amorphous SiO2 with 4.1 OH per nm², band of the O-H stretch of hydrogen-bonded OH bonded to Si (one mode per cell) at the reacting site after the step O-H* + O-HfBr3* → (O)2HfBr2* + HBr (earlier: HfBr4 binds at O-H and loses Br as HBr), 1.5 nm² cell by DFT-PBEsol (remark: such values missed their lab check in r2SCAN+rVV10; one small patch, and a learned potential made the glass; the product may have lower forms) -> harmonic wavenumber 3345 cm-1